Computed values

r²SCAN run on rhombohedral LaAlO3 in R-3c, Ca on La's site next to F on O's site, charge 0 (remark: such values missed their lab check, which had only other elements) finished: initial-state contribution to the Al 2p XPS binding-energy shift from the pristine crystal, averaged over 2 atoms 2.5 Å from the defect centre = 0.24 eV
r²SCAN run on alpha-Al2O3 in R-3c, oxygen self-interstitial next to a lanthanum atom occupying an aluminum lattice site, charge state 0 (remark: such values missed their lab check, which had only other elements) finished: initial-state Al 2p BE shift vs. pristine bulk (one atom at 2.6 Å from the defect center, lower-valued of 2 distinct environments there) = -0.07 eV, mean Al 2p BE shift vs. defect-free bulk in the initial-state approximation (2 atoms 2.6 Å from the defect centre, higher-valued of 2 groups at this distance) = 0.09 eV, initial-state Al 2p core-level binding energy shift relative to the pristine crystal for an atom 2.9 Å from the defect center = -0.39 eV